DFT results

Compound  Theory  Remark  Result
neighbouring Fe_W + O_Se defect pair in a free-standing 2H-WSe₂ monolayer  dielectric-dependent range-separated hybrid r2SCAN  a charge is only barely stable  lowest-energy charge state for a mid-gap Fermi level 0.00 e; highest thermodynamically stable charge state 1 e; most negative stable charge state -2 e
Sn on B's site beside O on N's site in free-standing monolayer h-BN  r2SCAN+rVV10  -  lowest-energy charge state for a mid-gap Fermi level 0.00 e